First-principles data

Meep, on r²SCAN with the gap of HSE06 gives monoclinic Bi3 La1 Nb2 O11 Pb1 Te1 (P21, #4) (gap: HSE06, wavelength: 273, period: 110, width: 33, height: 165) a wire-grid extinction ratio at 273 nm of 39.3 dB and a wire-grid transmittance at 273 nm of 37 %.